[r2SCAN+rVV10] clean Ru(0001) surface, reaction Ru(tmm)(CO)3 → Ru(tmm)(CO)2* + CO* (Ru(tmm)(CO)3 = tricarbonyl(trimethylenemethane)ruthenium) at a full inhibitor layer of benzoic acid (bound by PhCOOH → C7H5O2* + ½ H2; 1.9 per nm²), A = 1.57 nm² per cell (remark: the inhibitors move aside, over an unknown barrier): shorter forming-or-breaking Ru-C distance at the TS = 1.88 Å, longer reacting Ru–C bond distance at the saddle point = 2.74 Å, interatomic distance of the reacting Ru–Ru pair in the TS geometry = 2.81 Å
[transition-state theory on optB88-vdW//r2SCAN+rVV10] amorphous HfO2 with 6.7 OH per nm², reaction O-H* + Hf(NO3)4 → O-Hf(NO3)3* + HNO3 at a full inhibitor layer of (dimethylamino)trimethylsilane (bound by SiMe3(NMe2) + H* → SiC3H9* + C2H7N; 2.5 per nm²), 1.19 nm² cell, gas at 10 Pa (remark: not checked against measurements; from a constrained structure, not a true saddle; one patch of a glass that a learned potential made; with estimated vibrations): Arrhenius Ea of the reaction from the adsorbed state at 250 °C = 1.04 eV, lg(k/s⁻¹) for the reaction starting from the adsorbed state, 250 °C = 0.0, log10 of the reactive sticking probability at 250 °C = -10.5